Computed values

Pt15HfSe16 (Fmm2) was studied in DFT-r2SCAN, where its E_f equals -0.4 eV atom⁻¹. Within DFT-r2SCAN, InGa3Se4 (Pm) is found to have a theoretical band gap of 1.3 eV. Within a fit to the RPA's screening (on r2SCAN's bands), Mg6TiO8 (Fm-3m) is found to have an inverse screening length μ of 1.44 Å⁻¹. Pd2In (Pnma) was studied in DFT-r2SCAN, where its net spin moment equals 0.0 μ_B/atom. Ag2HgSiSeS3 (Pc) was studied in DFT-r2SCAN, where its E_f equals -0.4 eV atom⁻¹. Rb5NdO4 (Pbca) was studied in DFT-r2SCAN (remark: 4f moments left out), where its net spin moment equals 0.0 μ_B/atom. Ni2HfGa (Fm-3m) was studied in r2SCAN+rVV10, where its density equals 11.22 g cm⁻³, its decomposition energy ΔEd (compound minus competing phases) equals 51 meV/atom, its E_coh equals 5.45 eV atom⁻¹ and its DOS at the Fermi level equals 0.68 per eV per atom. Cs8Au8OsI15Br8 (Cm) was studied in r2SCAN+rVV10, where its net spin moment equals 0.0 μ_B/atom. the Hg4Te3Se(103) surface (I-42m) was studied in r2SCAN+rVV10, where its surface energy per unit area equals 0.3 J m-2. Within DFT-r2SCAN, the TiGeSb(001) surface (P4/nmm) is found to have an energy of chlorine adsorption with the regularized-restored SCAN (r²SCAN) functional of -0.669 eV. Within DFT-r2SCAN, the PbSnO3(130) surface (I4/m) is found to have a surface energy per unit area of 0.4 J m-2. Within r2SCAN+rVV10, Cs2AgNbSe4 (Fddd) is found to have a theoretical direct gap Eg^dir of 2.21 eV. Within the study of adsorption in HSE06 (starting from r2SCAN's structures), the (11-1) surface of MnPdO4 (P21/c) is found to have an energy of adsorption of NH3 from the Heyd–Scuseria–Ernzerhof (HSE06) functional of -1.95 eV. Within r2SCAN+rVV10, Na2Sr6Ni (Fm-3m) is found to have a shear modulus of elasticity of 7 GPa and a modulus of elasticity in tension of 18 GPa. Within HSEsol, Ag2HgGeTe3S (Cm) is found to have a net spin moment of 0.0 μ_B/atom. Within r2SCAN+rVV10, In2BiAs (P-4m2) is found to have an elongation of the equilibrium crystal shape of 1.01, a flatness of the minimum-surface-energy crystal shape of 1, a relative area of the most exposed facet family in the Wulff construction of 63 %, a weighted surface energy γ̄ (Wulff shape) of 0.50 J m-2, a ΔEf (5 nm particle) of -0.024 eV atom⁻¹ and an ECS sphericity of 0.93. the BaBiHf7O16(1-20) surface (P1) was studied in DFT-r2SCAN, where its surface energy per unit area equals 0.8 J m-2. Within DFT-r2SCAN, V3B2 (P4/mbm) is found to have a density of 5.93 g cm⁻³, a decomposition energy ΔEd (compound minus competing phases) of -61 meV/atom, an E_coh of 6.08 eV atom⁻¹ and a DOS at the Fermi level of 0.31 per eV per atom. When V3B2 (P4/mbm) is measured, the density is 5.75 g/cm³ (tetragonal, theoretical (X-ray) density). Within DFT-r2SCAN, Ti2NbCo3 (Imma) is found to have a highest magnetic moment on any atom of 1.52 μB, a magnetic polarization J of 0.53 T, an absolute spin polarisation at the Fermi level of 58 % and a FM stabilisation energy against the most favourable competing order of 74 meV per magnetic atom. Within r2SCAN+rVV10, Sb17S27 (P1) is found to have an E_f of -0.2 eV atom⁻¹. A neutral Y-site vacancy (VY) in Y3Mg (P63/mmc) was studied in DFT-r2SCAN, where its vacancy-induced change in total magnetic moment equals 0.90 μB. Within RPBE, the (110) surface of Zr3Se (P42/n) is found to have a DFT (RPBE) adsorption energy for H* of -0.82 eV. LuScO2 (R-3m) was studied in DFT-r2SCAN, where its theoretical band gap equals 0.0 eV. Hg7Cd8TaTe8Se8 (P1) was studied in r2SCAN+rVV10, where its atomic volume equals 32 Å3/atom.